DFT results

[r2SCAN+rVV10] amorphous GeS2, reaction Ge-S + H2 → Ge-H + H-S of one molecule with one Ge-S bond, at one 2.14 Å bond picked for a low product, with the attacked Ge bonded to 3 S, and the leaving S to 2 Ge at an angle of 104° to the bond, with the molecule beside it, before it reacts (remark: a learned potential made the glass): separation between the Ge under attack and the departing S = 2.14 angstrom, d(Ge–H) between the attacked atom and the attacking atom from the molecule = 5.54 angstrom, distance between the attacking H of the molecule and the transferred H = 0.75 angstrom, separation between the departing sulfur and the hydrogen being transferred = 5.79 angstrom